First-principles data

- porous organosilicate glass (SiCOH) with two methyl groups to three Si (modelled as Si27C18O45H54), one HCl molecule, at one cell's lowest site, centred 3.01 Å from the nearest atom of the undisturbed glass, closest contact H to O 1.78 Å, at rest: r2SCAN+rVV10 (remark: the glass is a bond-switching model) Bader charge of the molecule -0.04 e, bond length in the molecule 1.309 Å, largest displacement of an atom of the glass 0.10 Å, strain energy of the glass 0.03 eV
- SiO<sub>2</sub> (amorphous), one CO2 molecule, at rest in the lowest-energy site of one cell, centered 3.04 Å from the nearest atom of the pristine glass, shortest O–O contact 3.04 Å: r2SCAN+rVV10 (remark: a learned potential made the glass) Bader charge of the molecule -0.02 e, longest bond length in the molecule 1.170 Å, largest displacement of an atom of the glass 0.19 Å, strain energy of the glass 0.01 eV